r2SCAN-D4//PBE0-D3(BJ) run on gas-phase reaction [BaCl2]2 → 2 BaCl2 (remark: not checked against measurements) finished: 298 K dissociation enthalpy = 219.8 kJ mol⁻¹
ωB97M(2)//PBE0-D3(BJ) run on gas-phase reaction Mo3F15 → 3 MoF5 (remark: not checked against measurements; a ground state's spin is unsure) finished: Δ_dissH(298 K) = 254.1 kJ mol⁻¹